{"formula": "O3-LiCoO2", "case": "+4.5% uniaxial strain along [0001], other dimensions held", "xc": "DFT-PBEsol", "average nearest-neighbour interatomic distance [Å]": 1.972, "shortest O–neighbor distance in the first coordination shell [Å]": 1.917, "maximum first-shell O–neighbour separation r_max [Å]": 2.136}
{"formula": "Ba2TiSnO6", "sg": "Pmm2, No. 25", "case": "+1% biaxial strain in the (010) plane, other dimensions held", "xc": "DFT-PBEsol", "average nearest-neighbour interatomic distance [Å]": 2.142, "shortest Sn–neighbor distance in the first coordination shell [Å]": 2.047, "maximum first-shell Sn–neighbour separation r_max [Å]": 2.086}